First-principles data

ordered Sn$_{0.5}$Ge$_{0.5}$S$_{0.75}$Se$_{0.25}$ in Cm (ε$_{biax}$ = +2% in the (001) plane) was studied in PET-OMat-S (machine-learned potential) (remark: without LO-TO splitting), where its highest optical phonon frequency at Γ equals 243 cm⁻¹.
Au5GaSb in P4/mmm was studied in LDA, where its electronic density of states near the Fermi level (within about 0.2 eV) equals 0.260 states/eV per atom.
Within LDA, ordered TiTa$_{0.5}$Nb$_{0.5}$Cu$_{4}$ in C2/m (ε$_{biax}$ = +2% in the (010) plane) is found to have an electronic density of states near the Fermi level (within about 0.4 eV) of 0.454 states/eV per atom.
La$_{2}$Ru$_{3}$Co in R$\bar{3}$m was studied in SevenNet-l3i5 (machine-learned potential), where its lowest Γ-point phonon frequency excluding acoustic modes (imaginary reported as negative) equals -80.05 cm⁻¹.